DFT results

Within CCSD(T) at the basis limit, the insertion of In(NH2) into the H3Si–SiH3 bond is found to have an insertion barrier ΔE‡ of 160.22 kJ/mol, an E(products) − E(reactants) of -17.43 kJ/mol and a singlet-to-triplet excitation energy of the inserting species of 272.47 kJ/mol.